Simulation summary

Task: estimate the DFT-PBEsol result for a (11-20)-oriented film of GdB2 (gadolinium diboride) (thickness t ≈ 8 Å).
Answer: a-axis lattice constant 3.904 Å, b 5.657 Å, average nearest-neighbor distance 2.035 Å and height difference Δz between the highest and lowest atoms 6.830 Å

Task: estimate the DFT-PBEsol result for Mn-site vanadium in MnFePtNi5 [Pmmm, #47] (1 of 4 replaced).
Answer: substitutional energy -0.50 eV